First-principles data

With DFT (PBEsol), we obtain for Mn₂Fe₄Ni(0001) surface [R3̄m, rhombohedral] (thickness t = 13.9 Å) a surface energy of 2.94 J/m2.

With optB86b-vdW, we obtain for FeB-type ZrGe(110) surface (thickness t = 6.8 Å) (remark: doubtful: it includes the strain energy of another functional's geometry) a surface energy of 1.74 J/m2.

Calculations on the (001) surface of ε-Cu3Sn [Pmmn] (14.3 Å film) with DFT (PBEsol) yield a surface energy of 1.00 J/m2.

Calculations on Mn₆Ga₅Al(010) surface [Cmmm, orthorhombic] (thickness t = 17.1 Å) with PET-OMat-S (machine-learned potential) yield a surface energy of 1.33 J/m2.